Simulation summary

| Crystal | System | Theory | Result |
|---|---|---|---|
| polar orthorhombic (Pca21) Hf0.5Zr0.5O2 | (111) film at -2% biaxial strain, one quasi-random Hf16Zr16O64 cell | r²SCAN+rVV10 | effective number of nearest neighbors of Hf 6.8; mean bond length around Hf 2.118 Å; effective number of nearest neighbors of Zr 6.8; mean bond length around Zr 2.131 Å; effective number of nearest neighbors of O 3.4; mean bond length around O 2.123 Å |
| HfO₂, tetragonal, S.G. P42/nmc | in-plane lattice fixed to the polar phase's (001) plane at -2% biaxial strain, most stable orientation of this phase | r²SCAN+rVV10 | effective number of nearest neighbors of Hf 6.5; mean bond length around Hf 2.131 Å; effective number of nearest neighbors of O 3.3; mean bond length around O 2.131 Å |